DFT results

Formula, Case, Method, Remark, Quadrupole coupling C_Q of ¹⁷O [MHz]
amorphous In-Zn oxide (In:Zn = 2:1), "O atom (bonded to 2 In and 2 Zn; 2.77 Å from the defect) at an O vacancy holding one H (charge +1; as H on metal; the missing O was bonded to 3 In and 1 Zn; nearest metals In at 2.1 Å, In at 2.2 Å, In at 2.5 Å, Zn at 2.7 Å and In at 3.6 Å)", LAK on r2SCAN geometries, such values missed their lab check; a learned potential made the glass; includes a lasting rearrangement of the glass, 2.26
non-crystalline In–Ga–Zn oxide with [In]:[Ga]:[Zn] = 1:3:6, "O atom (bonded to 1 In, 1 Ga and 2 Zn; 3.39 Å from the defect) at interstitial H (charge -1; as H on metal; nearest metals Zn at 1.6 Å, Zn at 1.7 Å, Zn at 2.9 Å, Zn at 3.1 Å and Zn at 3.2 Å)", LAK on r2SCAN geometries, such values missed their lab check; a learned potential made the glass; usually not the lowest form at this charge; includes a lasting rearrangement of the glass, -1.74
amorphous In-Ga-Zn oxide (In:Ga:Zn = 1:4:1), "O atom (bonded to 1 In and 2 Ga at 1.84 to 2.09 Å), defect-free, quenched sample 4", r2SCAN with semicore states, such values missed their lab check; a learned potential made the glass, 5.31
In-Ga-O in the amorphous phase (In:Ga at. ratio 2:1), "O atom (bonded to 3 Ga; 2.74 Å from the defect) at an O vacancy holding one H (charge -1; as H on metal; the missing O was bonded to 2 In and 2 Ga; nearest metals In at 1.9 Å, Ga at 1.9 Å, Ga at 2.1 Å, In at 2.6 Å and Ga at 3.5 Å)", HSE06 on r2SCAN geometries, "such values missed their lab check; a learned potential made the glass; metals trap two of the electrons, and in HSE06 such forms are almost never as stable as charge +1", 5.20